Calculated properties

r2SCAN gives substitutional Si on the Ru sublattice at the Σ7 (321)/[-111] STGB in CsCl-type RuAl (Ru substitutional site, 2.2 Å off the boundary plane, 1 solute/1.00 nm²) (remark: not checked against measurements) a solute segregation energy, referenced to a substitutional site in bulk RuAl (negative values favour segregation) of -0.60 eV.